Calculated properties

Q: What does HSE06 on r²SCAN geometries (VASP) give for Ge on N's site at the intrinsic stacking fault on (111) in AlN [#216] (charge state -1, relative to its bulk site on the lower-energy side of the polar fault) (remark: not checked against measurements; uncertain by about 0.02 eV from the potential step across the fault)?
A: The segregation energy E_seg (negative if favourable) in locally hexagonal stacking, 0.3 Å from the fault centre on the anion-face side is 0.526 eV, the site energy at 2.2 Å from the fault center toward the cation face (hexagonal stacking) is 0.636 eV and the relative energy of the site in a cubic-stacked layer 2.8 Å from the fault centre towards the anion-terminated face is 0.094 eV.